Compound  Symmetry  System  Method  Remark  Result
NiAgCu₂(112̄0) surface  #160  film thickness 7.9 Å  HSE  -  computed energy gap 0.00 eV
Ru₄FeGa₅(110) surface  #123  film thickness 8.4 Å  HSE  -  computed energy gap 0.00 eV
ordered MoSSe₀.₅Te₀.₅  -  two-dimensional crystal  HISS  doubtful  ionization potential 5.62 eV
RhPdIn2  P4/mmm  -  r²SCAN  -  average DOS within approximately ±0.4 eV of the Fermi level 0.426 states/eV per atom
molybdenum(IV) telluride (MoTe₂)  #187  point defect As(Te) (site 2 of 3), As doping level: 4.17%  HSE  -  computed energy of the lowest unoccupied state relative to the highest occupied state 0.000 eV
K₂CdSiTe₄  #121  -  GGA-PBEsol  -  bulk elastic modulus 20 GPa
Co₂Ga₂Sn(0001) surface  #164  film thickness 4.9 Å  r²SCAN  -  E_surf 1.53 J/m2
La2Ag4ZnGa3  P-4m2  neutral La vacancy, 30-atom cell  HSE  -  average DOS within approximately ±0.4 eV of the Fermi level 0.507 states/eV per atom